First-principles data

With HSE06, we obtain for LiGeBO3 in P21 a calculated smallest direct band-gap energy E_g,dir of 5.17 eV and a mass per unit volume of 2.79 g cm⁻³.

Calculations on RhAlSe3 in Pna21 with HSE06 yield a calculated smallest direct band-gap energy E_g,dir of 1.24 eV.